DFT results

## compacted amorphous SiO2, one Kr atom, diffusion bottleneck of a single cell, in an Si8O8 ring, centered 1.69 Å from the closest atom of the guest-free glass, closest contact d(Kr–O) = 2.60 Å
rev-vdW-DF2 on r2SCAN+rVV10 geometries results
remark: not checked against measurements; the glass is a bond-switching model
overall permeation barrier along the optimal minimum-energy path (MEP) through the glass, referenced to the isolated gas species: 2.97 eV
migration barrier from the lowest-energy site to the highest saddle point on the most favorable path through the glass: 2.90 eV